{"compound": "a-InGaZnO4 at a low density of 4.75 g/cm³", "system": "In atom (bonded to 4 O; to 5 O without the defect; 3.73 Å from the defect) at an O vacancy holding two H (charge +2; as one H on metal and a hydroxyl; the missing O was bonded to 1 In, 1 Ga and 1 Zn; nearest metals Ga at 1.8 Å, In at 2.1 Å, Zn at 2.6 Å, Ga at 3.1 Å and Zn at 3.8 Å)", "method": "r2SCAN", "remark": "such values missed their lab check, which had only other elements; a learned potential made the glass; the sign means little, as η is near 1", "quadrupole coupling C_Q of ¹¹⁵In [MHz]": -298, "field-gradient asymmetry η": 0.94}
{"compound": "amorphous In-Zn oxide (In:Zn = 5:1)", "system": "In atom (with a share of the trapped electrons; neighbours O at 2.19, 2.20, 2.27, 2.40 and 2.57 Å; nearest metal In at 2.99 Å; 1.76 Å from the defect) at an O vacancy (charge 0; the missing O was bonded to 4 In; nearest metals In at 1.8 Å, In at 2.0 Å, In at 2.8 Å, In at 2.8 Å and In at 3.7 Å)", "method": "HSE06 on r2SCAN geometries", "remark": "such values missed their lab check, which had only other elements; a learned potential made the glass; the structure isn't a minimum in HSE06; it may ionize in a larger cell; includes a lasting rearrangement of the glass", "quadrupole coupling C_Q of ¹¹⁵In [MHz]": 211, "field-gradient asymmetry η": 0.57}